With r²SCAN+rVV10, we obtain for monoclinic Cs$_{3}$Na$_{2}$InI$_{6}$ in C2/m an energy of formation of -1.42 eV per atom.
Calculations on K3NbTe2S2 in Fmm2 with r²SCAN+rVV10 yield an energy of formation of -1.19 eV per atom.
With r²SCAN, we obtain for AgGa5Al2 in P1 an energy of formation of 0.09 eV per atom.
Calculations on hexagonal ScCo$_{6}$As$_{4}$ in P-6m2 with r²SCAN yield an energy of formation of -0.34 eV per atom.
Calculations on BaAu2Ge2 in I4/mmm with r²SCAN yield an energy of formation of -0.52 eV per atom.
Calculations on orthorhombic WMoRh$_{2}$ in Pmm2 with r²SCAN yield an energy of formation of -0.17 eV per atom.
Calculations on hexagonal YbPtAs in P6$_{3}$/mmc with r²SCAN yield an energy of formation of -1.22 eV per atom.
With r²SCAN, we obtain for orthorhombic Sc$_{3}$Ir$_{4}$P$_{4}$ in Immm an energy of formation of -1.12 eV per atom.
With r²SCAN, we obtain for orthorhombic SrCd$_{2}$ in Imma an energy of formation of -0.38 eV per atom.
With r²SCAN, we obtain for orthorhombic MgRh$_{3}$B in Imm2 an energy of formation of -0.39 eV per atom.
Calculations on RbInUCl6 in P-31c with r²SCAN+U yield an energy of formation of -1.90 eV per atom.
Calculations on monoclinic Yb$_{2}$Zr$_{4}$O$_{11}$ in Cm with r²SCAN yield an energy of formation of -3.68 eV per atom.